Calculated properties

gas-phase reaction LaCp2(SMe) → LaCp2 + SMe / a collision-limit estimate on ωB97M-V//PBE0-D3(BJ) (remark: not checked against measurements) / common logarithm of an upper bound on the high-pressure-limit rate constant in s⁻¹ at 200 °C -23.6 / common logarithm of an upper bound on the high-pressure-limit rate constant in s⁻¹ at 300 °C -16.4 / common logarithm of an upper bound on the high-pressure-limit rate constant in s⁻¹ at 400 °C -11.3
gas-phase reaction ZnMe(OCH2CF3) → ZnMe + OCH2CF3 / a collision-limit estimate on CCSD(T)//PBE0-D3(BJ) (remark: not checked against measurements) / common logarithm of an upper bound on the high-pressure-limit rate constant in s⁻¹ at 200 °C -27.1 / common logarithm of an upper bound on the high-pressure-limit rate constant in s⁻¹ at 300 °C -19.2 / common logarithm of an upper bound on the high-pressure-limit rate constant in s⁻¹ at 400 °C -13.6
gas-phase reaction Zr(nPr)4 → Zr(nPr)3 + nPr / a collision-limit estimate on r2SCAN-D4//PBE0-D3(BJ) (remark: not checked against measurements) / common logarithm of an upper bound on the high-pressure-limit rate constant in s⁻¹ at 200 °C -9.6 / common logarithm of an upper bound on the high-pressure-limit rate constant in s⁻¹ at 300 °C -4.4 / common logarithm of an upper bound on the high-pressure-limit rate constant in s⁻¹ at 400 °C -0.7
gas-phase reaction AlCl(OiPr)2 → Al(OiPr)2 + Cl / a collision-limit estimate on ωB97M-V//PBE0-D3(BJ) (remark: not checked against measurements) / common logarithm of an upper bound on the high-pressure-limit rate constant in s⁻¹ at 200 °C -38.8 / common logarithm of an upper bound on the high-pressure-limit rate constant in s⁻¹ at 300 °C -29.0 / common logarithm of an upper bound on the high-pressure-limit rate constant in s⁻¹ at 400 °C -22.1
gas-phase reaction MoF5(OiPr) → MoF5 + OiPr / a collision-limit estimate on CCSD(T)//PBE0-D3(BJ) (remark: not checked against measurements) / common logarithm of an upper bound on the high-pressure-limit rate constant in s⁻¹ at 200 °C -11.5 / common logarithm of an upper bound on the high-pressure-limit rate constant in s⁻¹ at 300 °C -6.0 / common logarithm of an upper bound on the high-pressure-limit rate constant in s⁻¹ at 400 °C -2.1
the gas-phase reaction [Mg(NHMe)2]2 → 2 Mg(NHMe)2 / a collision-limit estimate on ωB97M(2)//PBE0-D3(BJ) (remark: not checked against measurements) / common logarithm of an upper bound on the high-pressure-limit rate constant in s⁻¹ at 200 °C -8.4 / common logarithm of an upper bound on the high-pressure-limit rate constant in s⁻¹ at 300 °C -3.5 / common logarithm of an upper bound on the high-pressure-limit rate constant in s⁻¹ at 400 °C 0.0
gas-phase reaction Ti(CF3)(OMe)3 → Ti(CF3)(OMe)2 + OMe / a collision-limit estimate on r2SCAN-D4//PBE0-D3(BJ) (remark: not checked against measurements; a species has a lower, rearranged form) / common logarithm of an upper bound on the high-pressure-limit rate constant in s⁻¹ at 200 °C -25.3 / common logarithm of an upper bound on the high-pressure-limit rate constant in s⁻¹ at 300 °C -17.4 / common logarithm of an upper bound on the high-pressure-limit rate constant in s⁻¹ at 400 °C -11.9
gas-phase reaction GaEt3(thf) → GaEt3 + THF, thf: tetrahydrofuran / a collision-limit estimate on PBE0-D3(BJ) (remark: not checked against measurements; at the collision or kT/h limit) / common logarithm of an upper bound on the high-pressure-limit rate constant in s⁻¹ at 300 °C 13.1
the gas-phase reaction SeCl(NCO) → SeCl + NCO / a collision-limit estimate on PBE0-D3(BJ) (remark: not checked against measurements) / common logarithm of an upper bound on the high-pressure-limit rate constant in s⁻¹ at 200 °C -10.2 / common logarithm of an upper bound on the high-pressure-limit rate constant in s⁻¹ at 300 °C -5.5 / common logarithm of an upper bound on the high-pressure-limit rate constant in s⁻¹ at 400 °C -2.1
gas-phase reaction AlCl2(OiPr) → AlCl2 + OiPr / a collision-limit estimate on ωB97M-V//PBE0-D3(BJ) (remark: not checked against measurements) / common logarithm of an upper bound on the high-pressure-limit rate constant in s⁻¹ at 200 °C -33.4 / common logarithm of an upper bound on the high-pressure-limit rate constant in s⁻¹ at 300 °C -24.1 / common logarithm of an upper bound on the high-pressure-limit rate constant in s⁻¹ at 400 °C -17.6
gas-phase reaction BH2(SiH3) → BH(SiH3) + H / a collision-limit estimate on ωB97M(2)//PBE0-D3(BJ) (remark: not checked against measurements) / common logarithm of an upper bound on the high-pressure-limit rate constant in s⁻¹ at 200 °C -30.2 / common logarithm of an upper bound on the high-pressure-limit rate constant in s⁻¹ at 300 °C -22.0 / common logarithm of an upper bound on the high-pressure-limit rate constant in s⁻¹ at 400 °C -16.2
gas-phase reaction SiF(OMe)3 → Si(OMe)3 + F / a collision-limit estimate on CCSD(T)//PBE0-D3(BJ) (remark: not checked against measurements) / common logarithm of an upper bound on the high-pressure-limit rate constant in s⁻¹ at 200 °C -58.2 / common logarithm of an upper bound on the high-pressure-limit rate constant in s⁻¹ at 300 °C -45.0 / common logarithm of an upper bound on the high-pressure-limit rate constant in s⁻¹ at 400 °C -35.7
gas-phase reaction ZnCl(NC4H8) → ZnCl + NC4H8, NC4H8: pyrrolidino / a collision-limit estimate on ωB97M-V//PBE0-D3(BJ) (remark: not checked against measurements; unsure, as CCSD(T) disagrees) / common logarithm of an upper bound on the high-pressure-limit rate constant in s⁻¹ at 200 °C -11.4 / common logarithm of an upper bound on the high-pressure-limit rate constant in s⁻¹ at 300 °C -6.1 / common logarithm of an upper bound on the high-pressure-limit rate constant in s⁻¹ at 400 °C -2.4
gas-phase reaction BCl2(hmds) → BCl2 + hmds, hmds: bis(trimethylsilyl)amido / a collision-limit estimate on PBE0-D3(BJ) (remark: not checked against measurements) / common logarithm of an upper bound on the high-pressure-limit rate constant in s⁻¹ at 200 °C -37.5 / common logarithm of an upper bound on the high-pressure-limit rate constant in s⁻¹ at 300 °C -27.3 / common logarithm of an upper bound on the high-pressure-limit rate constant in s⁻¹ at 400 °C -20.1
gas-phase reaction BiMe2Ph → BiMe2 + Ph / a collision-limit estimate on PBE0-D3(BJ) (remark: not checked against measurements) / common logarithm of an upper bound on the high-pressure-limit rate constant in s⁻¹ at 200 °C -8.4 / common logarithm of an upper bound on the high-pressure-limit rate constant in s⁻¹ at 300 °C -3.7 / common logarithm of an upper bound on the high-pressure-limit rate constant in s⁻¹ at 400 °C -0.3
gas-phase reaction RhI2 → RhI + I / a collision-limit estimate on PBE0-D3(BJ) (remark: not checked against measurements; a ground state's spin is unsure; spin-orbit coupling is treated only roughly) / common logarithm of an upper bound on the high-pressure-limit rate constant in s⁻¹ at 200 °C -5.8 / common logarithm of an upper bound on the high-pressure-limit rate constant in s⁻¹ at 300 °C -1.9 / common logarithm of an upper bound on the high-pressure-limit rate constant in s⁻¹ at 400 °C 0.8